When Zr4CoAu [I422] (+1.2% shear strain between [100] and [001]) is calculated with PET-MAD-S 1.6 (machine-learned potential), the E(ε) − E(0) is 0.319 meV/atom and the shear component of the stress tensor is 0.441 GPa.